Relaxed structures from a DFT study of one impact of a neutral 25 eV He atom on bare W(100); incident along the normal, on a line that passes 1.86 Å from W at the top and 1.99 Å from W at the top

They can include metastable forms, forms that only their symmetry keeps from distorting, and reference structures, such as a clean host or a free molecule. Many lattices were held, and may come from another functional. Learned potentials proposed many of the starting structures, and made any amorphous part.

A slab after an impact (1 He and 64 W atoms), relaxed in r2SCAN with the first 8 atoms held:
65
Lattice="0 8.9415 0 -8.9415 -4.4708 0 0 0 25.1" pbc="T T F"
W -4.471 -2.235 2
W -6.706 0 2
W -2.235 0 2
W -4.471 2.235 2
W 0 2.235 2
W -6.706 4.471 2
W -2.235 4.471 2
W 0 6.706 2
W -6.703 -2.231 3.37
W -4.474 -0.005 3.371
W -6.703 2.237 3.38
W -2.239 2.237 3.382
W -8.938 4.469 3.382
W -4.473 4.47 3.38
W -0.004 4.474 3.386
W -2.231 6.702 3.386
W -6.708 0 5.042
W -2.223 0.003 5.024
W -4.465 2.25 5.033
W -0.013 2.231 5.023
W -6.714 4.455 5.033
W -2.232 4.475 5.042
W -4.47 6.705 5.043
W -0.004 6.701 5.042
W -6.797 -2.323 6.507
W -4.382 0.086 6.508
W -6.708 2.244 6.583
W -2.226 2.246 6.589
W -4.47 4.461 6.583
W -0.006 4.471 6.586
W -2.231 6.705 6.587
W -0.011 8.93 6.59
He -5.592 -1.112 7.445
W -2.231 -0.001 8.205
W -4.47 2.235 8.206
W -0.006 2.235 8.203
W -6.709 4.469 8.206
W -2.229 4.461 8.201
W -0.01 6.715 8.201
W -6.798 0.091 8.279
W -4.383 6.615 8.277
W -6.715 -2.23 9.781
W -4.465 -0.007 9.783
W -6.709 2.264 9.783
W -2.234 2.252 9.765
W -4.471 4.441 9.781
W -0.011 4.461 9.782
W -2.229 6.715 9.782
W -0.005 8.922 9.767
W -6.716 0.039 11.4
W -2.241 0.039 11.379
W -8.938 2.206 11.385
W -4.468 2.189 11.394
W 0 2.196 11.374
W -6.712 4.517 11.393
W -2.243 4.498 11.381
W -4.465 6.662 11.401
W -6.726 -1.963 12.869
W -4.475 -0.279 12.869
W -6.721 2.518 12.87
W -2.216 2.504 12.875
W -4.447 4.19 12.867
W -0.006 4.182 12.874
W -2.24 6.991 12.871
W -0.009 8.676 12.875

A slab after an impact (1 He and 64 W atoms), relaxed in PBEsol with the first 8 atoms held:
65
Lattice="0 8.9415 0 -8.9415 -4.4708 0 0 0 25.1" pbc="T T F"
W -4.471 -2.235 2
W -6.706 0 2
W -2.235 0 2
W -4.471 2.235 2
W 0 2.235 2
W -6.706 4.471 2
W -2.235 4.471 2
W 0 6.706 2
W -6.706 -2.237 3.38
W -4.47 -0.001 3.375
W 0 0 3.379
W -6.705 2.236 3.38
W -2.236 2.236 3.375
W -4.471 4.469 3.375
W 0 4.47 3.381
W -2.236 6.706 3.376
W -8.939 -2.236 5.008
W -4.471 -2.236 5.01
W -6.709 -0.001 5.008
W -2.235 -0.001 5.01
W -8.94 2.235 5.008
W -4.472 2.235 5.01
W -6.709 4.47 5.008
W -2.235 4.469 5.01
W -4.47 -0.005 6.545
W -2.237 2.238 6.545
W -4.471 4.467 6.545
W -2.237 6.709 6.545
W -6.707 -2.237 6.55
W -0.001 0 6.55
W -6.707 2.234 6.55
W -0.001 4.471 6.55
W -8.94 -2.233 8.139
W -6.71 -0.004 8.138
W -2.234 0.004 8.142
W -8.94 2.238 8.138
W -4.474 2.23 8.142
W -6.71 4.467 8.139
W -2.235 4.475 8.142
W -4.475 6.699 8.142
W -6.721 -2.235 9.704
W -8.929 -0.003 9.703
W -4.458 -0.014 9.684
W -6.721 2.237 9.703
W -2.251 2.247 9.685
W -8.93 4.469 9.705
W -4.459 4.458 9.686
W -2.253 6.717 9.685
W -6.652 0.01 11.281
W -2.241 0.041 11.296
W -4.469 2.192 11.295
W -0.056 2.225 11.286
W -6.654 4.482 11.285
W -2.24 4.511 11.295
W -4.472 6.664 11.296
W -0.055 6.694 11.283
W -6.946 -2.165 12.742
W -4.403 -0.22 12.744
W -8.698 -0.061 12.745
W -6.945 2.308 12.744
W -2.307 2.454 12.745
W -4.394 4.248 12.745
W -8.709 4.391 12.742
W -2.313 6.926 12.745
He -6.062 4.552 16.636
